formula & symmetry & case & method & result \\
\hline
YPd3S4 & Pm-3n, no. 223 & - & r²SCAN & ρ(300 K) for 8 nm × 8 nm wire (r2SCAN, SOC-corrected where applicable) 115.6 uOhm cm; Drude relaxation time at 300 K (r2SCAN, with any spin-orbit correction) 8.2 fs; r2SCAN Ziman electron-phonon resistivity at 77 K, SOC-corrected where applicable 16.02 uOhm cm; intraband plasma energy at the r2SCAN level 2.55 eV; phonon-limited TCR at 300 K (r2SCAN, including any SOC correction) 0.365 % per K; resistivity anisotropy ρ_max/ρ_min (r2SCAN, with any spin-orbit correction) 1.00 \\
Sc3RhZn2 & Cmmm & - & r²SCAN & ρ(300 K) for 8 nm × 8 nm wire (r2SCAN, SOC-corrected where applicable) 21.4 uOhm cm; Drude relaxation time at 300 K (r2SCAN, with any spin-orbit correction) 11.4 fs; r2SCAN Ziman electron-phonon resistivity at 77 K, SOC-corrected where applicable 3.73 uOhm cm; ω_p (r2SCAN + SOC correction, if any) 4.35 eV; temperature coefficient of resistivity (TCR) due to electron-phonon scattering at 300 K 0.361 % per K; resistivity anisotropy ρ_max/ρ_min (r2SCAN, with any spin-orbit correction) 2.29 \\
Zr4RhSi & Cmmm & spin-orbit: if heavy & r²SCAN & ρ(300 K) for 8 nm × 8 nm wire (r2SCAN, SOC-corrected where applicable) 110.9 uOhm cm \\
BaNb7O9 & P4/mmm, no. 123 & - & r²SCAN & ρ(300 K) for 8 nm × 8 nm wire (r2SCAN, SOC-corrected where applicable) 47.3 uOhm cm; Drude relaxation time at 300 K (r2SCAN, with any spin-orbit correction) 15.8 fs; r2SCAN Ziman electron-phonon resistivity at 77 K, SOC-corrected where applicable 3.21 uOhm cm; intraband plasma energy at the r2SCAN level 2.96 eV; phonon-limited TCR at 300 K (r2SCAN, including any SOC correction) 0.413 % per K; resistivity anisotropy ρ_max/ρ_min (r2SCAN, with any spin-orbit correction) 4.08 \\
Zr3N2 & R-3c, no. 167 & - & r²SCAN & ρ(300 K) for 8 nm × 8 nm wire (r2SCAN, SOC-corrected where applicable) 42.0 uOhm cm; Drude relaxation time at 300 K (r2SCAN, with any spin-orbit correction) 11.6 fs; r2SCAN Ziman electron-phonon resistivity at 77 K, SOC-corrected where applicable 4.45 uOhm cm; ω_p (r2SCAN + SOC correction, if any) 3.08 eV; phonon-limited TCR at 300 K (r2SCAN, including any SOC correction) 0.415 % per K; resistivity anisotropy ρ_max/ρ_min (r2SCAN, with any spin-orbit correction) 1.87 \\
rock-salt HoSe & Fm-3m & - & r²SCAN & ρ(300 K) for 8 nm × 8 nm wire (r2SCAN, SOC-corrected where applicable) 44.7 uOhm cm; electron mean free time in the Drude model at 300 K 2.98 fs; r2SCAN Ziman electron-phonon resistivity at 77 K, SOC-corrected where applicable 8.19 uOhm cm; intraband plasma energy at the r2SCAN level 6.74 eV; phonon-limited TCR at 300 K (r2SCAN, including any SOC correction) 0.340 % per K; resistivity anisotropy ρ_max/ρ_min (r2SCAN, with any spin-orbit correction) 1.00 \\
rock-salt ScS & Fm-3m & - & r²SCAN & ρ(300 K) for 8 nm × 8 nm wire (r2SCAN, SOC-corrected where applicable) 38.2 uOhm cm; Drude relaxation time at 300 K (r2SCAN, with any spin-orbit correction) 3.4 fs; phonon-limited electrical resistivity at 77 K from the Ziman formula 5.37 uOhm cm; ω_p (r2SCAN + SOC correction, if any) 6.70 eV; phonon-limited TCR at 300 K (r2SCAN, including any SOC correction) 0.358 % per K; resistivity anisotropy ρ_max/ρ_min (r2SCAN, with any spin-orbit correction) 1.00 \\
Zr2CdN & P63/mmc & - & r²SCAN & ρ(300 K) for 8 nm × 8 nm wire (r2SCAN, SOC-corrected where applicable) 34.9 uOhm cm; Drude relaxation time at 300 K (r2SCAN, with any spin-orbit correction) 12.6 fs; r2SCAN Ziman electron-phonon resistivity at 77 K, SOC-corrected where applicable 3.53 uOhm cm; ω_p (r2SCAN + SOC correction, if any) 3.99 eV; phonon-limited TCR at 300 K (r2SCAN, including any SOC correction) 0.388 % per K; resistivity anisotropy ρ_max/ρ_min (r2SCAN, with any spin-orbit correction) 1.88 \\